{"compound": "single Co adatom on one pseudomorphic layer of Ir grown on Rh(111)", "method": "transition-state theory on PBEsol", "remark": "not checked against measurements; the added element's arrangement is assumed", "single-path hopping rate in the most favorable direction at 25 °C [s⁻¹]": 1.4e+08, "single-path hopping rate in the most favorable direction at 100 °C [s⁻¹]": 1.1e+09, "single-path hopping rate in the most favorable direction at 250 °C [s⁻¹]": 1.1e+10, "single-path hopping rate in the most favorable direction at 400 °C [s⁻¹]": 4e+10}
{"compound": "cubic AlRh", "space_group": "Pm-3m", "system": "silicon diffusing by the vacancy mechanism, on Al's site, paired with a vacancy of Al", "method": "r2SCAN", "remark": "this method missed its lab check", "diffusion activation energy at constant vacancy concentration [eV]": 1.99}
{"compound": "bilayer of GaSe-type GaInS2 (S-In-Ga-S from the bottom) on GaSe in AbbA CbbC stacking", "system": "sites lettered from the bottom, anions in capitals, strained to a common lattice", "method": "rev-vdW-DF2 with spin-orbit coupling", "remark": "not checked against measurements", "VB maximum position w.r.t. the vacuum above the slab (at 0.18 of the Γ→K segment) [eV]": -5.618, "VBM weight on layer 1 from the bottom [%]": 79, "VBM weight on layer 2 from the bottom [%]": 21, "energy of the conduction band bottom at the zone centre with the top-side vacuum level set to zero [eV]": -4.605, "layer 1 contribution to the CBM (layers counted from the bottom) [%]": 13, "layer 2 contribution to the CBM (layers counted from the bottom) [%]": 87}
{"compound": "hydroxylated m-HfO₂(001) slab with 7.6 bridge-bonded OH per nm² of surface", "system": "F atom (bonded to B; accepting an H bond from O; one of 2 alike) of intact adsorbed BF3, coverage 0.95 per nm²", "method": "r2SCAN+rVV10", "fluorine–boron bond length [Å]": 1.38, "H···A distance as acceptor A in O–H···A [Å]": 2.04, "height above the topmost non-hydrogen atom of the adsorbate-free surface [Å]": 1.9}
{"compound": "4H-SiC", "space_group": "P63mc", "system": "Sc on Si's site next to interstitial H, on the quasi-cubic site of Si, net spin 1 μB at charge -1 and 0 μB at charge -2, in a metastable form at charge -1", "method": "DD-r2SCAN + one-dimensional multiphonon theory with HSE06 coupling", "remark": "one charge is never the lowest (negative U); such values missed their lab check badly, and real capture can be far faster", "σ_n (direct multiphonon, 300 K, q = -1) [cm²]": 5.3e-21}
{"compound": "interstitial O in amorphous In-Ga-Zn oxide (In:Ga:Zn = 2:3:1)", "method": "HSE06 (relaxed in HSE06)", "remark": "a learned potential made the glass; not checked against measurements; it may sooner change its charge at most sites; a lower hop is often missed", "standard deviation over sites of the lowest single-hop barrier (charge 0, the O-O bond passes to another pair of O) [eV]": 0.25}
{"compound": "gaseous GeCl3(NH2)", "system": "name: aminotrichlorogermane", "method": "binary-encounter-Bethe (BEB) theory on Hartree-Fock orbitals with an ωB97M-V threshold", "remark": "this method missed its lab check", "maximum total EI cross section [Å²]": 14.0}
{"compound": "cubic TaC", "space_group": "Fm-3m", "system": "In solute, rich limits set by the pure elements or spontaneous vacancies, ignoring other compounds", "method": "r2SCAN", "remark": "this method missed its lab check", "equilibrium E_a for C-vacancy-assisted diffusion from the ground-state site, Ta-rich [eV]": 6.74, "activation energy for C-vacancy-mediated diffusion at equilibrium under C-rich conditions, referenced to the most stable site [eV]": 8.63}